Calculated properties

Q: What does r²SCAN+rVV10 give for a-ZrO2-Bi2O3 (25 mol% Bi2O3, balance ZrO2) (remark: a learned potential made the glass)?
A: The ⟨Z*⟩ of Bi is 4.12 e, the ⟨Z*⟩ of O is -2.64 e and the ⟨Z*⟩ of Zr is 5.18 e.

Q: What does r²SCAN+rVV10 give for a-Se60Ge22Sb18 (remark: a learned potential made the glass)?
A: The ⟨Z*⟩ of Ge is 2.37 e, the ⟨Z*⟩ of Sb is 2.75 e and the ⟨Z*⟩ of Se is -1.69 e.